CaLaMgTaO6 (P2_1, #4) by r2SCAN meta-GGA => shear modulus 83 GPa, Young's modulus (Y) 211 GPa
AlRuVO5 (Cc, #9) by r²SCAN+U => total magnetic moment per atom 0.00 μB per atom
LuMn2Ge2 (I4/mmm, #139) by r2SCAN meta-GGA => incompressibility 82 GPa
VZnC (P4/mmm, #123) by r2SCAN meta-GGA => crystallographic density Dx 6.25 g/cm^3, energy relative to competing phases 387 meV per atom, cohesive energy per atom 4.60 eV/atom, DOS at the Fermi level 0.42 per eV per atom
Y3HfPt4SnBi3 (P-43m, #215) by r2SCAN meta-GGA => total magnetic moment per atom 0.00 μB per atom
BeGaSiP3 (P3_1, #144) by r²SCAN+rVV10 => average volume per atom 17.7 Å³ per atom
TaFe2Rh (P3m1, #156) by r2SCAN meta-GGA => formation enthalpy -0.11 eV/atom
RuNF2 (P21/c) by r²SCAN+rVV10 => formation enthalpy -1.30 eV/atom
LaZnSiSb (P-4m2, #115) by r²SCAN+rVV10 => crystallographic density Dx 6.22 g/cm^3, energy relative to competing phases 86 meV per atom, cohesive energy per atom 4.07 eV/atom, DOS at the Fermi level 0.23 per eV per atom
BiAlO3 (Pcca, #54) by G0W0 from r²SCAN (with r²SCAN's spin-orbit coupling added) => theoretical direct QP gap (G₀W₀+SOC) 3.98 eV, theoretical G₀W₀+SOC gap difference Eg(direct) − Eg(fundamental) 0.10 eV
Mn2FeF6 (P42/mnm) by r²SCAN+U => crystallographic density Dx 4.01 g/cm^3, energy relative to competing phases 2 meV per atom
ZrO(CO3) (zirconyl carbonate) (C2/m, #12) by r²SCAN+rVV10 => total magnetic moment per atom 0.00 μB per atom
LaTbMgGa (F-43m, #216) by r2SCAN meta-GGA => incompressibility 50 GPa
Ba2Ti5ReO14 (R-3m, #166) by r²SCAN+U => incompressibility 184 GPa
InMoO3 (Pnma, #62) by r²SCAN+U => theoretical Eg (direct) 0.98 eV
Na2Mg(SO3)2·2H2O (P-1, #2) by HSE06 hybrid DFT => theoretical Eg (direct) 6.66 eV